DFT results

Formula; Symmetry; Method; Result
NaCuBi₂O₂S₂; #115; rev-vdW-DF2; absorption index k at 193 nm 1.985
BaSrFe₂O₆; #123; HSE; magnetic moment 0.80 μB per atom